Simulation summary

Compound; Case; Theory; Remark; Intrinsic-atomic-orbital (IAO) charge of N (ground state) [e]
amorphous SiO2 on amorphous InGaZnO4 (model 2); "added N atom (bonded to 1 Ga at 1.90 Å, 1 Zn at 1.92 Å and 2 In at 2.07 to 2.36 Å; 1.6 Å into the amorphous InGaZnO4 from the interface) at an O vacancy with 2 N in place of 2 O beside it (charge 0; 2.6 Å into the amorphous InGaZnO4 from the interface) in a stack"; DFT-HSE06; "one small model of the interface; includes a wider rearrangement of the stack; atoms move off their sites"; -1.13